Computed values

Q: What does hybrid DFT (HSE06) give for ThLi2Te3 (C2/m)?
A: The theoretical direct band gap is 1.85 eV, the theoretical band gap with SOC is 1.67 eV and the theoretical smallest direct gap including spin–orbit coupling (SOC) is 1.79 eV.

Task: estimate the DFT (r2SCAN) result for Pd6La2BAs (R-3m).
Answer: interband contribution to ε_2 at 3 eV 9.7 and interband contribution to ε_2 at 5 eV 8.6

Task: estimate the DFT (r2SCAN) result for PdCaGeO5 (C2/c).
Answer: m_h* along c 0.88 mₑ, m_h* (∥ b) 5.7 mₑ and hole effective mass perpendicular to the bc plane 12 mₑ

Q: What does DFT (r2SCAN) give for Hf(SeO3)2 (P21/c)?
A: The ΔE_f is -1.81 eV atom⁻¹.